Computed values

tetragonal CaSnTi2O6 (space group P4/mmm) by GGA-PBE -> volumetric mass density 4.843 g/cc, mean nearest-neighbor separation 2.110 Å, a-axis lattice constant 3.914 Å, c 7.844 Å, Sn-site bond length averaged over the 12 nearest neighbours 2.805 Å
cubic ordered Sn0.375Si0.125Ge0.5 (space group P-43m), +2.4% biaxial strain in the (001) plane by GGA-PBEsol -> volumetric mass density 5.151 g/cc, mean nearest-neighbor separation 2.540 Å, distance from silicon to the closest atom in its first coordination shell 2.472 Å, longest Si–X distance (X = first-shell neighbor) 2.472 Å, strain perpendicular to the (001) plane -2.175 %
tetragonal lanthanum scandate (space group I4/mcm) by GGA-PBE -> volumetric mass density 5.745 g/cc, mean nearest-neighbor separation 2.159 Å, a-axis lattice constant 5.731 Å, c 8.163 Å, La-site bond length averaged over the 4 nearest neighbours 2.489 Å; vs lab value: LaScO3 (perovskite, Pnma): density 5.786 g/cm³ (from unit-cell volume)
orthorhombic GeTiO3 (space group Amm2) by GGA-PBE -> volumetric mass density 4.431 g/cc, mean nearest-neighbor separation 1.856 Å, a-axis lattice constant 3.767 Å, b 5.587 Å, c 6.001 Å, Ge-site bond length averaged over the 5 nearest neighbours 2.288 Å